Formula  Symmetry  System  Theory  Computed band gap [eV]
intermetallic Hf₈Rh₂AgAu  I4/mmm  biaxial ε_∥ = -3%, (110) plane  r2SCAN-L  0.00
sodium silver bromide NaAg₄Br₅  I4/mmm  -  HSE  2.24